When trigonal ordered Rb₀.₅K₁.₅CdH₄ [P-3m1, #164] is calculated with r2SCAN+SOC, the magnitude of the valence-band spin splitting is 0.00 meV, the spin-splitting coefficient αVB is 0.00 eV Å, the energy separation of the spin-split conduction bands is 0.00 meV and the k-linear conduction-band spin-splitting coefficient is 0.00 eV Å.
When tetragonal PbK [I4₁/acd, #142] is calculated with r2SCAN+SOC, the magnitude of the valence-band spin splitting is 0.00 meV, the spin-splitting coefficient αVB is 0.00 eV Å, the energy separation of the spin-split conduction bands is 0.00 meV and the k-linear conduction-band spin-splitting coefficient is 0.00 eV Å.
When tetragonal NaRbO [P4/nmm, #129] is calculated with r2SCAN+SOC, the magnitude of the valence-band spin splitting is 0.00 meV, the spin-splitting coefficient αVB is 0.00 eV Å, the energy separation of the spin-split conduction bands is 0.00 meV and the k-linear conduction-band spin-splitting coefficient is 0.00 eV Å.
When trigonal TaAcPbO₆ [P-31c, #163] is calculated with r2SCAN+SOC, the magnitude of the valence-band spin splitting is 0.00 meV, the spin-splitting coefficient αVB is 0.00 eV Å, the energy separation of the spin-split conduction bands is 0.00 meV and the k-linear conduction-band spin-splitting coefficient is 0.00 eV Å.
When KNa3Au2As2 [Pm] is calculated with r2SCAN+SOC, the magnitude of the valence-band spin splitting is 0.00 meV, the energy separation of the spin-split conduction bands is 19 meV and the k-linear conduction-band spin-splitting coefficient is 0.84 eV Å.
We ran r2SCAN+SOC on triclinic C₂₄H₃₆N₁₀Ni [P-1, #2] and found that its magnitude of the valence-band spin splitting is 0.00 meV, its spin-splitting coefficient αVB is 0.00 eV Å, its energy separation of the spin-split conduction bands is 0.00 meV and its k-linear conduction-band spin-splitting coefficient is 0.00 eV Å.
When MgSO4 [Pmn21] is calculated with r2SCAN+SOC, the magnitude of the valence-band spin splitting is 0.00 meV and the energy separation of the spin-split conduction bands is 0.00 meV.
We ran r2SCAN+SOC on RaPoI [Immm] and found that its magnitude of the valence-band spin splitting is 0.00 meV, its spin-splitting coefficient αVB is 0.00 eV Å, its energy separation of the spin-split conduction bands is 0.00 meV and its k-linear conduction-band spin-splitting coefficient is 0.00 eV Å.
When Ra2BiScO6 [Fm-3m] is calculated with r2SCAN+SOC, the magnitude of the valence-band spin splitting is 0.00 meV, the spin-splitting coefficient αVB is 0.00 eV Å, the energy separation of the spin-split conduction bands is 0.00 meV and the k-linear conduction-band spin-splitting coefficient is 0.00 eV Å.
We ran r2SCAN+SOC on rhombohedral Sc₃Tl₂NaF₁₂ [R-3m, #166] and found that its magnitude of the valence-band spin splitting is 0.00 meV, its spin-splitting coefficient αVB is 0.00 eV Å, its energy separation of the spin-split conduction bands is 0.00 meV and its k-linear conduction-band spin-splitting coefficient is 0.00 eV Å.
When SrMgCdBr6 [P-31c] is calculated with r2SCAN+SOC, the magnitude of the valence-band spin splitting is 0.00 meV, the spin-splitting coefficient αVB is 0.00 eV Å, the energy separation of the spin-split conduction bands is 0.00 meV and the k-linear conduction-band spin-splitting coefficient is 0.00 eV Å.
We ran r2SCAN+SOC on orthorhombic PtLa₂O₄ [Cmce, #64] and found that its magnitude of the valence-band spin splitting is 0.00 meV, its spin-splitting coefficient αVB is 0.00 eV Å, its energy separation of the spin-split conduction bands is 0.00 meV and its k-linear conduction-band spin-splitting coefficient is 0.00 eV Å.
We ran r2SCAN+SOC on monoclinic Tl₅NaI₆ [C2/m, #12] and found that its magnitude of the valence-band spin splitting is 0.00 meV, its spin-splitting coefficient αVB is 0.00 eV Å, its energy separation of the spin-split conduction bands is 0.00 meV and its k-linear conduction-band spin-splitting coefficient is 0.00 eV Å.
We ran r2SCAN+SOC on rhombohedral CsCl₃ [R-3m, #166] and found that its magnitude of the valence-band spin splitting is 0.00 meV, its spin-splitting coefficient αVB is 0.00 eV Å, its energy separation of the spin-split conduction bands is 0.00 meV and its k-linear conduction-band spin-splitting coefficient is 0.00 eV Å.
When monoclinic Zn₂Na₂O₃ [P2₁/c, #14] is calculated with r2SCAN+SOC, the magnitude of the valence-band spin splitting is 0.00 meV, the spin-splitting coefficient αVB is 0.00 eV Å, the energy separation of the spin-split conduction bands is 0.00 meV and the k-linear conduction-band spin-splitting coefficient is 0.00 eV Å.
We ran r2SCAN+SOC on monoclinic AgNa₅O₄ [C2/m, #12] and found that its magnitude of the valence-band spin splitting is 0.00 meV, its spin-splitting coefficient αVB is 0.00 eV Å, its energy separation of the spin-split conduction bands is 0.00 meV and its k-linear conduction-band spin-splitting coefficient is 0.00 eV Å.
When trigonal IrSeBr [P3m1, #156] is calculated with r2SCAN+SOC, the magnitude of the valence-band spin splitting is 270 meV and the energy separation of the spin-split conduction bands is 220 meV.
When CaAu2F12 [C2] is calculated with r2SCAN+SOC, the magnitude of the valence-band spin splitting is 17 meV, the spin-splitting coefficient αVB is 0.09 eV Å and the energy separation of the spin-split conduction bands is 2 meV.
We ran r2SCAN+SOC on tetragonal BiCa₂K₂Sb [P4mm, #99] and found that its magnitude of the valence-band spin splitting is 0.00 meV, its energy separation of the spin-split conduction bands is 0.00 meV and its k-linear conduction-band spin-splitting coefficient is 0.05 eV Å.
When triclinic C₁₅H₁₈N₂O [P1, #1] is calculated with r2SCAN+SOC, the magnitude of the valence-band spin splitting is 0.00 meV and the energy separation of the spin-split conduction bands is 0.00 meV.
When monoclinic V₂CaRb₂O₇ [P2₁/c, #14] is calculated with r2SCAN+SOC, the magnitude of the valence-band spin splitting is 0.00 meV, the spin-splitting coefficient αVB is 0.00 eV Å, the energy separation of the spin-split conduction bands is 0.00 meV and the k-linear conduction-band spin-splitting coefficient is 0.00 eV Å.
We ran r2SCAN+SOC on orthorhombic GaScS₃ [Pnma, #62] and found that its magnitude of the valence-band spin splitting is 0.00 meV, its spin-splitting coefficient αVB is 0.00 eV Å, its energy separation of the spin-split conduction bands is 0.00 meV and its k-linear conduction-band spin-splitting coefficient is 0.00 eV Å.
When K2CaCr2O8·2H2O [P-1] is calculated with r2SCAN+SOC, the magnitude of the valence-band spin splitting is 0.00 meV, the spin-splitting coefficient αVB is 0.00 eV Å, the energy separation of the spin-split conduction bands is 0.00 meV and the k-linear conduction-band spin-splitting coefficient is 0.00 eV Å.
We ran r2SCAN+SOC on RbCuTe [P-6m2] and found that its magnitude of the valence-band spin splitting is 0.00 meV and its energy separation of the spin-split conduction bands is 0.00 meV.
We ran r2SCAN+SOC on orthorhombic AlNa₂KO₃ [Pnma, #62] and found that its magnitude of the valence-band spin splitting is 0.00 meV, its spin-splitting coefficient αVB is 0.00 eV Å, its energy separation of the spin-split conduction bands is 0.00 meV and its k-linear conduction-band spin-splitting coefficient is 0.00 eV Å.
We ran r2SCAN+SOC on rhombohedral KIF₂ [R-3m, #166] and found that its magnitude of the valence-band spin splitting is 0.00 meV, its spin-splitting coefficient αVB is 0.00 eV Å, its energy separation of the spin-split conduction bands is 0.00 meV and its k-linear conduction-band spin-splitting coefficient is 0.00 eV Å.
When orthorhombic PtRa₂H₆ [Cmce, #64] is calculated with r2SCAN+SOC, the magnitude of the valence-band spin splitting is 0.00 meV, the spin-splitting coefficient αVB is 0.00 eV Å, the energy separation of the spin-split conduction bands is 0.00 meV and the k-linear conduction-band spin-splitting coefficient is 0.00 eV Å.
When hexagonal MoTeSe [P-6m2, #187] is calculated with r2SCAN+SOC, the magnitude of the valence-band spin splitting is 210 meV and the energy separation of the spin-split conduction bands is 17 meV.
We ran r2SCAN+SOC on kröhnkite-type Na₂Cd(SO₄)₂·2H₂O and found that its magnitude of the valence-band spin splitting is 0.00 meV, its spin-splitting coefficient αVB is 0.00 eV Å, its energy separation of the spin-split conduction bands is 0.00 meV and its k-linear conduction-band spin-splitting coefficient is 0.00 eV Å.
When triclinic AuN₂Te [P-1, #2] is calculated with r2SCAN+SOC, the magnitude of the valence-band spin splitting is 0.00 meV, the spin-splitting coefficient αVB is 0.00 eV Å, the energy separation of the spin-split conduction bands is 0.00 meV and the k-linear conduction-band spin-splitting coefficient is 0.00 eV Å.
We ran r2SCAN+SOC on tetragonal BiYO₂F₂ [P-4m2, #115] and found that its magnitude of the valence-band spin splitting is 0.00 meV, its energy separation of the spin-split conduction bands is 190 meV and its k-linear conduction-band spin-splitting coefficient is 1.3 eV Å.
We ran r2SCAN+SOC on GaSbS3 [Pnma] and found that its magnitude of the valence-band spin splitting is 0.00 meV, its spin-splitting coefficient αVB is 0.00 eV Å, its energy separation of the spin-split conduction bands is 0.00 meV and its k-linear conduction-band spin-splitting coefficient is 0.00 eV Å.